First-principles data

Task: estimate the HSE result for La2FeSnO6 (space group R-3, No. 148) (remark: not the ground state).
Answer: calculated occupied-unoccupied gap 2.998 eV and largest on-site spin moment 3.603 μB

Task: estimate the HSE result for Rb substituting for Cs in CsKMgPb (space group P21/m) (25% Rb).
Answer: calculated largest energy gap near the Fermi level 0.243 eV and calculated occupied-unoccupied gap 0.243 eV

Task: estimate the HSE result for a (100) film of Zr2ZnAl (about 11 Å thick ({110} on the underlying tetragonal axes), with Ga for the outermost Al).
Answer: vacuum work function 3.84 eV

Task: estimate the LMBJ result for SrTa4O11 (space group P6_322, No. 182).
Answer: calculated largest energy gap near the Fermi level 5.182 eV and calculated occupied-unoccupied gap 5.182 eV